DFT results

* Mo13Cr3 [Amm2]: r²SCAN + SOC magnetic anisotropy constant 0.015 MJ/m³, magnetic anisotropy energy 0.0075 meV per magnetic atom
* NiRh4Pt5 [Pmmm]: r²SCAN + SOC orbital moments (spins along b, Ni) 0.042 μB, orbital moments (spins along c, Ni) 0.027 μB
* CrRh5Ir2 [I4/mmm]: r²SCAN + SOC orbital moments (spins along c, Cr) 0.021 μB, orbital moments (spins along c, Ir) 0.009 μB, orbital moments (spins along a, Cr) 0.010 μB, orbital moments (spins along a, Ir) 0.000 μB
* Bi3SeS3 [P21/m]: r²SCAN + SOC (remark: The undoped crystal's own electrons and holes change the coefficient by 10 μV/K or more up to 10²¹ per cm³ at 300 K, up to 10²¹ at 600 K and up to 10²¹ at 900 K, and the second set's often at heavier doping and lower temperature too. Those values, of which some even have their sign reversed, hang on the overlap, and on giving electrons and holes the same relaxation time. r2SCAN can close a real gap. HSE06 gives these bands no gap) undoped Seebeck coefficient (300 K) -2 μV/K
* La2Ni3PtGa4 [P-4m2]: r2SCAN field gradient Vzz (Pt) 6.09 ×10²¹ V/m², field gradient's asymmetry (Pt) 0.00
* La7ReCl12 [R-3]: HSE06 calculated least direct gap 0.64 eV, calculated band gap with spin-orbit coupling 0.60 eV
* Ca3Cu2Zn2As4 [P-3m1]: r²SCAN + SOC (remark: The undoped crystal's own electrons and holes change the coefficient by 10 μV/K or more up to 10¹⁸ per cm³ at 300 K, up to 10¹⁹ at 600 K and up to 10²⁰ at 900 K, and the second set's often at heavier doping and lower temperature too. Those values hang on the gap, and on giving electrons and holes the same relaxation time. r2SCAN usually makes a gap too narrow. HSE06 gives these bands a gap of 0.61 eV) undoped Seebeck coefficient with scattering by density of states (300 K) 4 μV/K
* NaLi5Sn4 [R3m], mobile electrons: HSE06 + SOC Seebeck coefficient at 300 K (doping 1e+21 per cm³) -7 μV/K
* La2Ni4AuSn3 [P-4m2]: r2SCAN quadrupole coupling size (Au) 207 MHz, highest NQR line (Au) 103 MHz
* MnRu5 [P-62m]: r2SCAN Curie Weiss temperature 138 K
* Hf3Pt3Zn2 [P63/mcm]: r2SCAN field gradient Vzz (Hf) 12.8 ×10²¹ V/m², field gradient's asymmetry (Hf) 0.43, quadrupole coupling size (Hf) 1045 MHz, highest NQR line (Hf) 220 MHz, field gradient Vzz (Pt) 9.91 ×10²¹ V/m², field gradient's asymmetry (Pt) 0.56
* OsTe2 [Pnnm], Mössbauer hyperfine parameters of 189Os: r2SCAN quadrupole coupling (Os) -7.62 mm/s, field gradient Vzz (Os) -10.7 ×10²¹ V/m², field gradient's asymmetry (Os) 0.65
* C4H2Cl2N2S [P21/c]: r²SCAN+rVV10 shifted to the HSE06 gap Abbe number 8.9
* BiSbTe3 [P2/m]: HSE06 + SOC undoped Seebeck coefficient (best conducting, 900 K) 2 μV/K, undoped Seebeck coefficient (second, 900 K) 5 μV/K
* BaCaIrGa [R3m]: r²SCAN+rVV10 field gradient Vzz (Ir) 18.8 ×10²¹ V/m², field gradient's asymmetry (Ir) 0.00, quadrupole coupling size (Ir) 371 MHz, highest NQR line (Ir) 185 MHz
* PbFI/bismuth telluride vdW heterojunction: HSE06 with a spin-orbit shift calculated lower sheet's gap 0.439 eV, calculated upper sheet's gap 2.692 eV